Calculations on U4Te3O4 in I4/mmm, no. 139 (+3% uniaxial strain along [001]) with r²SCAN yield a largest spin moment on one atom of 2.548 μB. With HSE06+BSE, we obtain for CaF2 (calcium difluoride) in P6_3/mmc, no. 194 (at 4 GPa) a binding energy of the lowest direct exciton of 1.092 eV, an energy of the lowest bright exciton of 7.348 eV and a refractive index at 589 nm with excitons of 1.627. Measurements on CaF2 (Fm-3m) at ambient pressure find an exciton binding energy of 1 eV (single crystal, from exciton peak to conduction band bottom, spectra accuracy about 0.6 eV, X-ray emission/quantum yield spectra) and a refractive index of 1.4 (approximate).